DFT results

Compound; Symmetry; Theory; K0 [GPa]
SnGeSi4; #156; GFN1-xTB (tight binding); 72